crystal, space group, system, method, remark, result
Y6As4PBi, C2/m, -, PET-OMAD-S (machine-learned potential), -, E_form -1.5 eV per atom
Ag2SnSSe2, No. 8, "mercury dopant on a silver site, sublattice concentration 1/12", r2SCAN+SOC, doubtful: it includes the strain energy of another functional's geometry, ΔE_sub 0.4 eV
Ga2Al5N7, No. 12, "carbon dopant on a nitrogen site (next to 4 Al and 2 Ga), sublattice concentration 1/21", DD-r2SCANH, -, theoretical widest DOS gap near the Fermi level EF 3.041 eV; theoretical HOMO-LUMO energy gap ΔEHL 1.328 eV; cell spin magnetic moment 1 Bohr magnetons; maximum local spin moment 0.290 Bohr magnetons
Nb3C2, R-3c, "(0001) surface, 15.0 Å film", HSE06 hybrid DFT, -, electronic density of states near the Fermi level (within about 0.2 eV) 0.320 states/eV per atom
SrGa2Al6, P4/mmm, "neutral Ga vacancy, 36-atom cell", DFT-LDA, doubtful, electronic density of states near the Fermi level (within about 0.4 eV) 0.406 states/eV per atom
HfTiSi, No. 157, "neutral hafnium-site vacancy, relative to the pure elements, supercell of 27 atoms", PET-MAD-S 1.6 (machine-learned potential), -, formation energy 3.9 eV
In2ZrTe3, No. 12, "(010) surface, film 6.4 angstroms in thickness", r2SCAN meta-GGA, -, "theoretical direct gap Eg,dir 0.308 eV"
Hf2Zr2VN5, No. 12, "(100) surface, film 13.7 angstroms in thickness", PBEsol+DMFT, -, maximum long-time d-shell magnetic moment in the paramagnetic phase 1.943 Bohr magnetons; largest equal-time local magnetic moment of any d shell 2.420 Bohr magnetons
LiCu2SbS4, No. 7, -, r2SCAN meta-GGA, doubtful: it includes the strain energy of another functional's geometry, E_form -0.5 eV per atom
W3Mo3Al2, No. 155, "(10-10) surface, film 10.1 angstroms in thickness", optPBE-vdW, -, electronic density of states near the Fermi level (within about 0.2 eV) 0.806 states/eV per atom
Al4HfZr2C6, No. 166, -, optB88-vdW, doubtful, electronic density of states near the Fermi level (within about 0.4 eV) 0.137 states/eV per atom
MoAl5, P6322, "Ru substituting for Al (site 2 of 3), 1 in 40", r2SCAN meta-GGA, -, "lattice constant a 4.860 Å; c-axis length 8.844 Å; doped-site bond distance d_avg, averaged over the 12 nearest neighbours 2.733 Å; per-atom volume change ΔV/V0 -0.389 %"